the mean of r²SCAN and BEEF-vdW gives O/Ir(111) (ε = +3%) an O adsorption energy at 1/4 ML coverage of -1.86 eV, a differential adsorption energy of oxygen on going from 1/4 to 1/2 monolayer of -1.42 eV, an oxygen adsorption energy for the coverage step from 1/2 to 1 ML of -0.792 eV, an adsorption-induced work-function shift ΔΦ at θ = 1/4 ML of 0.06 eV, a wavenumber of the perpendicular mode of adsorbed O at 1/4 ML of 428 cm⁻¹ and an energy of interchanging the first and second layers of the O-covered surface of 0.00 eV/atom.

PET-MAD (a learned potential) gives adsorbed oxygen on a single-layer Pt skin on Os(0001) (slab strained by +4%) an O adsorption energy at 1/4 ML coverage of -1.90 eV, a differential adsorption energy of oxygen on going from 1/4 to 1/2 monolayer of -1.34 eV, an oxygen adsorption energy for the coverage step from 1/2 to 1 ML of -0.439 eV and a wavenumber of the perpendicular mode of adsorbed O at 1/4 ML of 386 cm⁻¹.

BEEF-vdW (Quantum ESPRESSO) gives oxygen on Pt_ML/Ir(111) an O adsorption energy at 1/4 ML coverage of -0.612 eV, an adsorption-induced work-function shift ΔΦ at θ = 1/4 ML of 0.58 eV and a wavenumber of the perpendicular mode of adsorbed O at 1/4 ML of 443 cm⁻¹.

PET-MAD (a learned potential) gives oxygen on Cu_ML/Rh(111) an O adsorption energy at 1/4 ML coverage of -2.91 eV, a differential adsorption energy of oxygen on going from 1/4 to 1/2 monolayer of -1.88 eV, an oxygen adsorption energy for the coverage step from 1/2 to 1 ML of -0.32 eV and a wavenumber of the perpendicular mode of adsorbed O at 1/4 ML of 400 cm⁻¹.

PET-MAD (a learned potential) gives O/Be(0001) (ε = +7%) an O adsorption energy at 1/4 ML coverage of -5.16 eV, a differential adsorption energy of oxygen on going from 1/4 to 1/2 monolayer of -5.56 eV, an oxygen adsorption energy for the coverage step from 1/2 to 1 ML of -6.03 eV and a wavenumber of the perpendicular mode of adsorbed O at 1/4 ML of 286 cm⁻¹.

BEEF-vdW (Quantum ESPRESSO) predicts that oxygen on a monolayer of Re on W(110) has an O adsorption energy at 1/4 ML coverage of -3.35 eV, a differential adsorption energy of oxygen on going from 1/4 to 1/2 monolayer of -3.11 eV, an oxygen adsorption energy for the coverage step from 1/2 to 1 ML of -2.59 eV, an adsorption-induced work-function shift ΔΦ at θ = 1/4 ML of 0.33 eV and a wavenumber of the perpendicular mode of adsorbed O at 1/4 ML of 484 cm⁻¹.

the mean of r²SCAN and BEEF-vdW gives O_ads on Pt/Pd(111) capped with one monolayer of Tc an O adsorption energy at 1/4 ML coverage of -3.83 eV, a differential adsorption energy of oxygen on going from 1/4 to 1/2 monolayer of -3.39 eV, an oxygen adsorption energy for the coverage step from 1/2 to 1 ML of -3.03 eV, an adsorption-induced work-function shift ΔΦ at θ = 1/4 ML of -0.04 eV, a wavenumber of the perpendicular mode of adsorbed O at 1/4 ML of 469 cm⁻¹ and an energy of interchanging the first and second layers of the O-covered surface of 0.92 eV/atom.

BEEF-vdW (VASP, free layers: 2, k points: 12, layers: 4) gives O/Pd(111) (ε = -2%) an O adsorption energy at 1/4 ML coverage of -1.10 eV and an adsorption-induced work-function shift ΔΦ at θ = 1/4 ML of 0.60 eV.

PET-MAD (a learned potential) predicts that an oxygen adlayer on a Pb(ML)/Pb/Mg(0001) stack subjected to +10.5% strain has an O adsorption energy at 1/4 ML coverage of -2.59 eV, a differential adsorption energy of oxygen on going from 1/4 to 1/2 monolayer of -2.64 eV, an oxygen adsorption energy for the coverage step from 1/2 to 1 ML of -2.82 eV and a wavenumber of the perpendicular mode of adsorbed O at 1/4 ML of 265 cm⁻¹.

PET-MAD (a learned potential) gives adsorbed oxygen on a single-layer Pd skin on Pt(111) (slab strained by -4.8%) an O adsorption energy at 1/4 ML coverage of -2.12 eV, a differential adsorption energy of oxygen on going from 1/4 to 1/2 monolayer of -1.20 eV, an oxygen adsorption energy for the coverage step from 1/2 to 1 ML of 0.427 eV and a wavenumber of the perpendicular mode of adsorbed O at 1/4 ML of 502 cm⁻¹.

the mean of r²SCAN and BEEF-vdW predicts that adsorbed oxygen on a single-layer Ru skin on Re(0001) (slab strained by +1.5%) has an O adsorption energy at 1/4 ML coverage of -3.01 eV, a differential adsorption energy of oxygen on going from 1/4 to 1/2 monolayer of -2.30 eV, an oxygen adsorption energy for the coverage step from 1/2 to 1 ML of -1.84 eV, an adsorption-induced work-function shift ΔΦ at θ = 1/4 ML of 0.52 eV, a wavenumber of the perpendicular mode of adsorbed O at 1/4 ML of 459 cm⁻¹ and an energy of interchanging the first and second layers of the O-covered surface of -0.084 eV/atom.

the mean of r²SCAN and BEEF-vdW gives oxygen on Co_ML/Cu(111) an O adsorption energy at 1/4 ML coverage of -2.97 eV, a differential adsorption energy of oxygen on going from 1/4 to 1/2 monolayer of -2.03 eV, an oxygen adsorption energy for the coverage step from 1/2 to 1 ML of -1.64 eV, an adsorption-induced work-function shift ΔΦ at θ = 1/4 ML of 0.18 eV, a wavenumber of the perpendicular mode of adsorbed O at 1/4 ML of 463 cm⁻¹ and an energy of interchanging the first and second layers of the O-covered surface of 0.57 eV/atom.

the mean of r²SCAN and BEEF-vdW predicts that oxygen on Ru_ML/Rh(111) has an O adsorption energy at 1/4 ML coverage of -2.85 eV, a differential adsorption energy of oxygen on going from 1/4 to 1/2 monolayer of -2.35 eV, an oxygen adsorption energy for the coverage step from 1/2 to 1 ML of -1.73 eV, an adsorption-induced work-function shift ΔΦ at θ = 1/4 ML of 0.20 eV, a wavenumber of the perpendicular mode of adsorbed O at 1/4 ML of 487 cm⁻¹ and an energy of interchanging the first and second layers of the O-covered surface of 0.11 eV/atom.

PET-MAD (a learned potential) gives O_ads on Ag/Pd(111) capped with one monolayer of Os an O adsorption energy at 1/4 ML coverage of -4.57 eV, a differential adsorption energy of oxygen on going from 1/4 to 1/2 monolayer of -3.66 eV, an oxygen adsorption energy for the coverage step from 1/2 to 1 ML of -2.92 eV and a wavenumber of the perpendicular mode of adsorbed O at 1/4 ML of 529 cm⁻¹.

PET-MAD (a learned potential) predicts that O* on the Ni monolayer of Ni/Zn/Pt(111) with +3% applied strain has an O adsorption energy at 1/4 ML coverage of -4.32 eV, a differential adsorption energy of oxygen on going from 1/4 to 1/2 monolayer of -3.67 eV, an oxygen adsorption energy for the coverage step from 1/2 to 1 ML of -1.87 eV and a wavenumber of the perpendicular mode of adsorbed O at 1/4 ML of 295 cm⁻¹.

PET-MAD (a learned potential) predicts that O/W(110) (ε = +2%) has an O adsorption energy at 1/4 ML coverage of -4.88 eV, a differential adsorption energy of oxygen on going from 1/4 to 1/2 monolayer of -5.02 eV, an oxygen adsorption energy for the coverage step from 1/2 to 1 ML of -4.42 eV and a wavenumber of the perpendicular mode of adsorbed O at 1/4 ML of 486 cm⁻¹.

RPA (VASP) predicts that O on Ti(0001) has an O adsorption energy at 1/4 ML coverage of -5.96 eV.

r²SCAN (VASP, free layers: 2, k points: 12, layers: 4) gives oxygen on Sc_ML/Zr(0001) an O adsorption energy at 1/4 ML coverage of -6.40 eV, a differential adsorption energy of oxygen on going from 1/4 to 1/2 monolayer of -6.41 eV, an oxygen adsorption energy for the coverage step from 1/2 to 1 ML of -6.59 eV, an adsorption-induced work-function shift ΔΦ at θ = 1/4 ML of -0.28 eV and a wavenumber of the perpendicular mode of adsorbed O at 1/4 ML of 294 cm⁻¹.

PET-MAD (a learned potential) predicts that oxygen on a monolayer of Ni on Ru(0001) has an O adsorption energy at 1/4 ML coverage of -3.72 eV, a differential adsorption energy of oxygen on going from 1/4 to 1/2 monolayer of -3.24 eV, an oxygen adsorption energy for the coverage step from 1/2 to 1 ML of -2.07 eV and a wavenumber of the perpendicular mode of adsorbed O at 1/4 ML of 406 cm⁻¹.

PET-MAD (a learned potential) gives oxygen on a +2% strained palladium (111) surface with a layer of molybdenum just beneath the top atomic layer an O adsorption energy at 1/4 ML coverage of -1.54 eV, a differential adsorption energy of oxygen on going from 1/4 to 1/2 monolayer of -0.952 eV, an oxygen adsorption energy for the coverage step from 1/2 to 1 ML of 0.176 eV and a wavenumber of the perpendicular mode of adsorbed O at 1/4 ML of 390 cm⁻¹.

BEEF-vdW (Quantum ESPRESSO) predicts that oxygen on a monolayer of Rh on Pd on Ir(111) has an O adsorption energy at 1/4 ML coverage of -1.99 eV, a differential adsorption energy of oxygen on going from 1/4 to 1/2 monolayer of -1.49 eV, an adsorption-induced work-function shift ΔΦ at θ = 1/4 ML of 0.54 eV and a wavenumber of the perpendicular mode of adsorbed O at 1/4 ML of 461 cm⁻¹.

PET-MAD (a learned potential) predicts that O/Ag(111) (ε = +10%) has an O adsorption energy at 1/4 ML coverage of -2.10 eV, a differential adsorption energy of oxygen on going from 1/4 to 1/2 monolayer of -1.10 eV, an oxygen adsorption energy for the coverage step from 1/2 to 1 ML of 0.824 eV and a wavenumber of the perpendicular mode of adsorbed O at 1/4 ML of 228 cm⁻¹.

BEEF-vdW (Quantum ESPRESSO) gives oxygen on a monolayer of Tc on Ru(0001) an O adsorption energy at 1/4 ML coverage of -3.44 eV, a differential adsorption energy of oxygen on going from 1/4 to 1/2 monolayer of -3.19 eV and an adsorption-induced work-function shift ΔΦ at θ = 1/4 ML of 0.16 eV.

r²SCAN (our DFT code, free layers: 2, k points: 12, layers: 4, spin orbit: False) gives O* on the Al monolayer of Al/Ag/Pt(111) with +10% applied strain an O adsorption energy at 1/4 ML coverage of -4.48 eV and a differential adsorption energy of oxygen on going from 1/4 to 1/2 monolayer of -4.89 eV.

the mean of r²SCAN and BEEF-vdW predicts that O/Ni(111) (ε = +6%) has an O adsorption energy at 1/4 ML coverage of -2.62 eV, a differential adsorption energy of oxygen on going from 1/4 to 1/2 monolayer of -1.91 eV and an energy of interchanging the first and second layers of the O-covered surface of 0.00 eV/atom.

PET-MAD (a learned potential) gives oxygen on a monolayer of Al on Mo on Al(111) at -4.8% strain an O adsorption energy at 1/4 ML coverage of -5.26 eV, a differential adsorption energy of oxygen on going from 1/4 to 1/2 monolayer of -5.14 eV, an oxygen adsorption energy for the coverage step from 1/2 to 1 ML of -5.83 eV and a wavenumber of the perpendicular mode of adsorbed O at 1/4 ML of 437 cm⁻¹.

r²SCAN (VASP, free layers: 2, k points: 12, layers: 4, spin orbit: False) predicts that adsorbed oxygen on a single-layer Ir skin on Re(0001) (slab strained by -4.5%) has an O adsorption energy at 1/4 ML coverage of -1.32 eV, a differential adsorption energy of oxygen on going from 1/4 to 1/2 monolayer of -0.722 eV, an adsorption-induced work-function shift ΔΦ at θ = 1/4 ML of 0.53 eV and a wavenumber of the perpendicular mode of adsorbed O at 1/4 ML of 518 cm⁻¹.

r²SCAN (VASP, free layers: 2, k points: 12, layers: 5, spin orbit: False) predicts that adsorbed oxygen on a single-layer Al skin on Ir(111) (slab strained by +0.8%) has an O adsorption energy at 1/4 ML coverage of -5.14 eV, a differential adsorption energy of oxygen on going from 1/4 to 1/2 monolayer of -5.03 eV, an oxygen adsorption energy for the coverage step from 1/2 to 1 ML of -5.33 eV, an adsorption-induced work-function shift ΔΦ at θ = 1/4 ML of 0.18 eV and a wavenumber of the perpendicular mode of adsorbed O at 1/4 ML of 489 cm⁻¹.

PET-MAD (a learned potential) predicts that O/Ce(111) (ε = -3%) has an O adsorption energy at 1/4 ML coverage of -6.48 eV, a differential adsorption energy of oxygen on going from 1/4 to 1/2 monolayer of -6.39 eV, an oxygen adsorption energy for the coverage step from 1/2 to 1 ML of -4.90 eV and a wavenumber of the perpendicular mode of adsorbed O at 1/4 ML of 327 cm⁻¹.

r²SCAN (VASP, four layers) gives O/Al(111) (ε = -3%) an O adsorption energy at 1/4 ML coverage of -4.52 eV, a differential adsorption energy of oxygen on going from 1/4 to 1/2 monolayer of -4.66 eV, an oxygen adsorption energy for the coverage step from 1/2 to 1 ML of -5.08 eV and a wavenumber of the perpendicular mode of adsorbed O at 1/4 ML of 410 cm⁻¹.

BEEF-vdW (Quantum ESPRESSO) gives O/Fe(110) (ε = +4%) an O adsorption energy at 1/4 ML coverage of -3.31 eV, a differential adsorption energy of oxygen on going from 1/4 to 1/2 monolayer of -2.50 eV, an oxygen adsorption energy for the coverage step from 1/2 to 1 ML of -1.59 eV, an adsorption-induced work-function shift ΔΦ at θ = 1/4 ML of 0.54 eV and a wavenumber of the perpendicular mode of adsorbed O at 1/4 ML of 438 cm⁻¹.

PET-MAD (a learned potential) predicts that oxygen on a +2% strained aluminum (111) surface with a layer of palladium just beneath the top atomic layer has an O adsorption energy at 1/4 ML coverage of -5.39 eV, a differential adsorption energy of oxygen on going from 1/4 to 1/2 monolayer of -5.65 eV, an oxygen adsorption energy for the coverage step from 1/2 to 1 ML of -6.39 eV and a wavenumber of the perpendicular mode of adsorbed O at 1/4 ML of 354 cm⁻¹.